r2SCAN+D3(BJ) run on ordered CdS0.5Se0.5 (space group No. 6), neutral Li at an interstitial site, 24-atom cell, from the pure elements (remark: doubtful: it includes the strain energy of another functional's geometry) finished: ΔEf = -0.4 eV
HSE run on Sn4Ni3 (space group No. 166), neutral missing Ni atom (next to 2 Ni and 6 Sn), 28-atom cell, Sn-rich (remark: doubtful: it includes the strain energy of another functional's geometry) finished: ΔEf = 0.6 eV
rVV10 run on ordered WVS2.5Te1.5 (space group No. 6), neutral S-on-W antisite (3-fold site), 24-atom cell, from the pure elements finished: ΔEf = 2.3 eV
HSE run on Pd2Nb5 (space group No. 139), neutral C at an interstitial site, 35-atom cell, Nb-rich (remark: doubtful: it includes the strain energy of another functional's geometry) finished: ΔEf = -0.9 eV
r²SCAN run on ZnCd5S6 (space group No. 6), neutral missing S atom (site 2 of 6), 24-atom cell, from the pure elements finished: ΔEf = 2.9 eV
HSE run on Al6P3As2Sb (space group No. 8), neutral Sb-on-Al antisite (site 2 of 6), 72-atom cell, from the pure elements finished: ΔEf = 3.0 eV
MS-B86bl run on FeRuP4 (space group No. 10), neutral missing Fe atom, 24-atom cell, from the pure elements (remark: doubtful: it includes the strain energy of another functional's geometry) finished: ΔEf = 4.2 eV
PET-OMat-S (machine-learned potential) run on Ga3CuBa2Ge4 (space group No. 115), neutral H at an interstitial site, 30-atom cell, from the pure elements finished: ΔEf = 0.2 eV
SevenNet-l3i5 (machine-learned potential) run on ordered GaTe0.5Se0.25S0.25, neutral missing Ga atom (site 6 of 8) in a sheet, 32-atom cell, from the pure elements finished: ΔEf = 1.7 eV
HSE run on ordered Sn0.4Ge0.6Se0.2Te0.8 (space group No. 8), neutral missing Te atom (site 1 of 4), 30-atom cell, from the pure elements (remark: doubtful: it includes the strain energy of another functional's geometry) finished: ΔEf = 2.7 eV
MS2 run on Pt3Ca2Sb (space group No. 166), neutral Sb-on-Pt antisite, 24-atom cell, from the pure elements (remark: doubtful: it includes the strain energy of another functional's geometry) finished: ΔEf = 1.0 eV
PET-OMat-S (machine-learned potential) run on Sn3Ge5 (space group Cm), neutral Ge vacancy (site 4 of 5), 32-atom cell, Ge-rich finished: ΔEf = 1.5 eV
SevenNet-l3i5 (machine-learned potential) run on ScY2MgC (space group No. 123), neutral missing C atom, 30-atom cell, from the pure elements finished: ΔEf = 1.7 eV
SOGGA run on Pt4HfSe10 (space group No. 164), neutral native Se interstitial, 45-atom cell, from the pure elements (remark: doubtful: it includes the strain energy of another functional's geometry) finished: ΔEf = 0.7 eV
HSE run on ordered Mg2Sn0.5Si0.5O4 (space group No. 156), neutral missing Mg atom (site 2 of 2), 42-atom cell, from the pure elements finished: ΔEf = 11.1 eV
r²SCAN run on CuPdP2O7 (space group No. 5), neutral Kr at an interstitial site, 33-atom cell, from the pure elements (remark: not the ground state; doubtful: it includes the strain energy of another functional's geometry) finished: ΔEf = 1.9 eV
r²SCAN run on InRh2Zr2 (space group No. 127), neutral native In interstitial, 30-atom cell, from the pure elements (remark: doubtful) finished: ΔEf = 2.3 eV
r²SCAN run on Sc4BBrCl4 (space group No. 12), neutral missing Cl atom (4-fold site), 30-atom cell, from the pure elements finished: ΔEf = 4.7 eV
GGA-PBEsol run on cattierite (cobalt disulfide), neutral missing Co atom, 24-atom cell, Co-rich finished: ΔEf = 1.3 eV
HSE run on Cd4SSe3 (space group P3m1), neutral S vacancy (site 2 of 2), 48-atom cell, from the pure elements finished: ΔEf = 3.2 eV
r2SCAN+rVV10 run on Zn10Co2Y (space group No. 12), neutral Zn-on-Co antisite, 26-atom cell, from the pure elements finished: ΔEf = 0.0 eV
GGA-PBEsol run on SnSTe (space group No. 5), neutral Sn-on-Te antisite (site 2 of 2), 24-atom cell, from the pure elements finished: ΔEf = -0.1 eV
HSE run on beta-RbCO2, neutral missing O atom (site 1 of 2), 32-atom cell, from the pure elements finished: ΔEf = 5.2 eV
r2SCAN+rVV10 run on ordered Sn0.75Si0.75Ge0.5C (space group No. 8), neutral Ge-on-Sn antisite (next to 4 C), 36-atom cell, from the pure elements (remark: doubtful: it includes the strain energy of another functional's geometry) finished: ΔEf = 1.0 eV